crystal	space group	system	theory	remark	result
Sc6CoO12	R-3	-	optB88-vdW	-	average DOS within approximately ±0.4 eV of the Fermi level 0.499 states/eV per atom; spin polarisation near the Fermi level -54.77 %; largest on-site spin moment 1.438 Bohr magnetons
Cd5STe4	Imm2	-	HSE12s	-	calculated bandgap energy 1.38 eV
WMoPt2	I4/mmm	-	DFT-PBEsol	-	C13 217.0 GPa; C33 507.6 GPa; C44 206.7 GPa; direction-averaged Drude plasma frequency 4.833 eV; intraband plasma energy for polarisation parallel to the basal plane 4.532 eV; intraband plasma frequency ω_p (E ∥ c) 5.386 eV
NiMoO3	R-3	biaxial ε_∥ = +2%, (0001) plane	LDA (VWN)	-	net magnetic moment μ 0.18 Bohr magnetons per atom
ScCoSi	P4/nmm	-	DFT-HSE06	-	calculated bandgap energy 0.00 eV
Ge3Si	R3m	-	DFT-r2SCAN	without LO-TO splitting	ω_max(Γ) 400 cm^-1
MoFeCoPb	F-43m	at the lattice parameters of CrFeCoPb	r²SCAN-L	-	net magnetic moment μ 0.75 Bohr magnetons per atom
YPt2Li	I4/mmm	-	DFT-PBEsol	-	elastic Debye temperature θ_D 214.4 K
La2NiPd3As4	C222	-	optB88-vdW	doubtful: it includes the strain energy of another functional's geometry	E_f -0.81 eV per atom
CsRbIn2O4	I-4	-	MGGAC	-	reciprocal of the direction-averaged inverse hole effective mass 2.387 mₑ
Ba2SrS3	P-3m1	-	DFT-PBEsol	-	static dielectric constant 13.6
Pb5SeTe4	C2/m	-	PET-OMat-S (machine-learned potential)	-	volume per atom 34.3 A^3/atom
Ti3Rh2NiGaAl2	Amm2	-	BLYP	doubtful: it includes the strain energy of another functional's geometry	E_f -0.70 eV per atom
BeZnS2	Pmn21	-	DFT-r2SCAN	-	softest optical mode frequency at q = 0 (negative if unstable) 89.43 cm^-1; orientation-averaged phonon thermal conductivity at 300 K 20.17 W/(m·K); mean κ_lat of the monoisotopic crystal at T = 300 K 21.14 W/(m·K)
RhAgCu4	F-43m	-	DFT-HSE06	-	softest optical mode frequency at q = 0 (negative if unstable) 51.22 cm^-1
La2Zn3NiAl2	P3m1	-	PET-OMat-S (machine-learned potential)	-	E_f -0.40 eV per atom
CsIrO2	P-3m1	-	DFT-PBEsol	-	C33 235.9 GPa; C44 16.56 GPa; polycrystalline Poisson's ratio ν (Hill average) 0.313
WRuSiGe3	Amm2	-	optB86b-vdW	-	volume per atom 15.0 A^3/atom
FeCo2PdN	P4/mmm	+2.25% shear, axes [110] and [001]	PBEsol+DMFT	-	maximum PM-phase persistent d-shell moment 2.514 Bohr magnetons; max. d-shell μ_inst 2.760 Bohr magnetons
SiGe	P-6m2	-	DFT-r2SCAN	-	E_f 0.03 eV per atom
ScInAl2O6	P-3m1	at 8 GPa	DFT-HSE06	-	lattice parameter a 3.200 Å; unit-cell edge length c 11.54 Å; density 5.026 g/cm3; average nearest-neighbour interatomic distance 1.899 Å; min. Al–1NN distance 1.834 Å; maximum first-shell Al–neighbour separation r_max 1.857 Å
LaFe2SbAs	Cmcm	-	DFT-PBEsol	-	E_f -0.51 eV per atom
NaLi2TlI4	Cmmm	-	LDA (VWN)	doubtful: it includes the strain energy of another functional's geometry	energy of mixing ΔE_mix (reference states: Na3TlI4 and Li3TlI4, both in space group Cmmm) 31.42 meV per atom
bismuth oxytelluride	I4/mmm	biaxial ε_∥ = +0.8%, (001) plane	DFT-r2SCAN	-	volume per atom 20.5 A^3/atom
SrNiSO6	P312	-	DFT (LDA)	-	electron band mass 2.85 mₑ
RbLiCdS2	P3m1	-	DFT-PBEsol	-	softest optical mode frequency at q = 0 (negative if unstable) 64.89 cm^-1; ε_∞ (isotropic average) 4.674; orientationally averaged refractive index in the long-wavelength limit 2.162
Pb2NiN2	I4/mmm	on the lattice of Ca2NiN2	DFT (LDA)	-	average DOS within approximately ±0.4 eV of the Fermi level 0.766 states/eV per atom
BaSrPdAg	Amm2	-	DFT-r2SCAN	-	maximum first-shell Sr–neighbour separation r_max 3.545 Å
SrAlN	P4/nmm	-	HSE12s	-	volume per atom 18.6 A^3/atom
InSi2	R-3m	-	HSE12s	-	volume per atom 21.2 A^3/atom
Pd2Au2Zn	I4/mmm	-	BEEF-vdW	-	average DOS within approximately ±0.2 eV of the Fermi level 0.258 states/eV per atom
ScHf5	P-62m	-	OFR2	-	average DOS within approximately ±0.2 eV of the Fermi level 0.653 states/eV per atom